Computed values

HSE run on NaHgF3 (#161), neutral antisite sodium on the mercury sublattice (Na_Hg), 40-atom cell, from the pure elements (remark: doubtful: it includes the strain energy of another functional's geometry) finished: formation energy = -0.7 eV